Simulation summary

[transition-state theory on rev-vdW-DF2//r2SCAN+rVV10] amorphous HfO2 with 6.7 OH per nm², reaction [CH3S]* + HfCp(NMe2)3 → NMe2* + [CH3S]Hf(C5H5)(NMe2)2 (HfCp(NMe2)3 = (cyclopentadienyl)tris(dimethylamido)hafnium) at a full inhibitor layer of methanethiol (bound by MeSH + OH* → CH3S* + H2O; 3.3 per nm²), 1.19 nm² cell, gas at 10 Pa (remark: not checked against measurements; from a constrained structure, not a true saddle; one patch of a glass that a learned potential made; the true top may be higher; with estimated vibrations): log10(r_net / s⁻¹) per site at 150 °C, competing reactions neglected = -4.4, log10(r_net / s⁻¹) per site at 250 °C, competing reactions neglected = -4.9, log10(r_net / s⁻¹) per site at 350 °C, competing reactions neglected = -5.3
[PBE0-D3(BJ)] the gas-phase reaction [Y(NEtMe)3]2 → 2 Y(NEtMe)3 (remark: not checked against measurements): reaction enthalpy for dissociation at 298 K = 241.0 kJ/mol, ΔS_rxn at 298 K and 1 bar = 195 J/(mol K)
[optB88-vdW//r2SCAN+rVV10] amorphous Al2O3 film surface with an areal OH density of 7.2/nm², reaction [C4H9O3P]H* + Ru(EtCp)2 → [C4H9O3P]Ru(EtCp)* + EtCpH (Ru(EtCp)2 = bis(ethylcyclopentadienyl)ruthenium) at a full inhibitor layer of butylphosphonic acid (bound by BuPO3H2 + OH* → PC4H10O3* + H2O; 5.4 per nm²), 1.11 nm² periodic slab model (remark: not checked against measurements; one patch of a glass that a learned potential made; the reference layer relaxed to a lower form; the separated products may be too high; the slab has a lower form): overall reaction energy, separated reactants to separated products = 2.23 eV
[RPBE//rev-vdW-DF2] reaction Ru(C6H6)(tmm)* → Ru(tmm)* + C6H6* on Ru(0001), tmm: trimethylenemethane (remark: the path may rise further; only an estimate, as no saddle converged; the reactant is unbound in this method, so this means little): activation energy from the adsorbed reactant = 1.18 eV
[r2SCAN+rVV10] hydroxylated (101) face of α-cristobalite SiO2 with 4.9 OH nm⁻² present as single silanols, band of the Si-O stretch of OH bonded to Si (mixed with the bend of OH bonded to Si; motion of the slab's own bonds; 4 modes per cell) at the reacting site before the step O-H* + Si(nPr)(OMe)3 → O-Si(nPr)(OMe)2* + MeOH, slab model with a cell area of 1.6 nm²: bond length averaged over the stretching bonds = 1.630 Å, longitudinal Cartesian force constant between the bonded atoms = 26.2 eV/Å², weight of the assigned motion in the band = 57 %
[RPBE//rev-vdW-DF2] the reaction Ir(PF3)4* → Ir(PF3)3* + PF3* on Al/Ir-terminated IrAl(110) (remark: this method puts whole depositions too far uphill): energy change of the surface reaction, each species adsorbed on its own = -2.62 eV
[DD-r2SCAN] diamond-cubic Ge (Fd-3m), As migration by the interstitial mechanism, path: the lowest for long-range travel, charge 0 (remark: a rival form or path lies close; the same calculation in r2SCAN missed its lab check): lowest principal component of the activation elastic dipole tensor, transition state minus the orientation average of the ground state (positive if the crystal expands) = -5.6 eV, middle eigenvalue of ΔP = P_saddle − ⟨P_ground state⟩, with ⟨ ⟩ the average over orientations (positive for lattice expansion) = -2.1 eV, max. principal value of the migration dipole tensor, transition state minus orientational average of the ground state (> 0 for expansion) = 9.3 eV
[r²SCAN] a-Al2O3/a-SiO2 interface with a nearby oxygen vacancy, a-Al2O3, 2.1 Å from interface 1, 3-Al-bonded site, EF at a-Al2O3 VBM, chemical potential from the O2 molecule (remark: one site in one model; not checked against measurements): formation energy of the defect with charge q = +1 = 4.16 eV, formation energy of the defect with charge q = 0 = 6.67 eV
[CCSD(T)//ωB97X-D3(BJ)] electron-impact ion-pair formation of Ir⁺ and Cl⁻ from gas-phase IrCl (remark: not checked against measurements; a ground state's spin is unsure): thermodynamic energy threshold E_thr at 0 K = 8.60 eV
[a mean-field microkinetic model on rev-vdW-DF2 (worse than guessing on published processes)] thermal atomic layer deposition of Mo on Mo(110) using MoI4, O2 and NH3, pulsed in that order, doses: 10 Pa for 2 s then 100 Pa for 10 s then 100 Pa for 10 s, with 5 s purges (remark: this model missed its lab check; saturation is unsure, as dense layers rebuild the surface; no growth of Mo, with solid MoO2 favoured; that may be false, as this functional puts deposition too far uphill): net Mo GPC at 100 °C = 0.00 atoms/nm², net Mo GPC at 200 °C = 0.00 atoms/nm², net Mo GPC at 300 °C = 0.00 atoms/nm²
[r²SCAN] CoSi2 (Fm-3m), Na migration by the vacancy mechanism, on Si's site, paired with a vacancy of Si (remark: not checked against measurements; the host rearranges differently round the pair and the lone vacancy): impurity–vacancy binding energy (positive if attractive) = 2.15 eV
[CCSD(T)//ωB97X-D3(BJ)] gas-phase ion-pair formation e⁻ + BH2(OSiMe3) → BH2⁺ + OSiMe3⁻ + e⁻ (remark: not checked against measurements): thermodynamic energy threshold E_thr at 0 K = 11.75 eV
[scalar-relativistic r2SCAN] isolated neutral Mg–Ba atom pair, minimum-energy electronic state among those found: HOMO eigenvalue at an interatomic distance of 1.8 Å = -3.43 eV, HOMO eigenvalue at an interatomic distance of 2 Å = -3.28 eV, HOMO eigenvalue at an interatomic distance of 2.2 Å = -3.03 eV, HOMO eigenvalue at an interatomic distance of 2.4 Å = -2.76 eV, HOMO eigenvalue at an interatomic distance of 2.6 Å = -2.53 eV, HOMO eigenvalue at an interatomic distance of 2.8 Å = -2.36 eV
[scalar-relativistic r2SCAN] isolated neutral Cr–Pt atom pair, minimum-energy electronic state among those found: HOMO eigenvalue at an interatomic distance of 1.3 Å = -2.86 eV, HOMO eigenvalue at an interatomic distance of 1.4 Å = -2.98 eV, HOMO eigenvalue at an interatomic distance of 1.5 Å = -3.60 eV, HOMO eigenvalue at an interatomic distance of 1.6 Å = -3.93 eV, HOMO eigenvalue at an interatomic distance of 1.8 Å = -4.25 eV, HOMO eigenvalue at an interatomic distance of 2 Å = -4.40 eV
[r2SCAN molecular dynamics] pristine tungsten (100) surface, one impact of a neutral 15 eV He atom, θ = 0° from the surface normal, impact parameters b1 = 1.16 Å and b2 = 1.63 Å (both top-layer W), T_slab = 0 K, depth = 0 at the topmost host atom, negative above (remark: one trajectory, not a mean): kinetic energy of the projectile at t = 0.5 fs = 14.96 eV, kinetic energy of the projectile at t = 2.9 fs = 14.83 eV, kinetic energy of the projectile at t = 5.3 fs = 14.49 eV, kinetic energy of the projectile at t = 7.8 fs = 13.50 eV, kinetic energy of the projectile at t = 10.5 fs = 9.28 eV, kinetic energy of the projectile at t = 13.9 fs = 5.82 eV
[PBEsol] AlN (wurtzite), Mg content 25% and Si content 25% of cation sites, zero pressure, single Al24Mg12Si12N48 SQS realization, lowest switching path found with all atoms free to move independently, 48 f.u. (remark: not checked against measurements): polarization reversal barrier = 91.8 meV per formula unit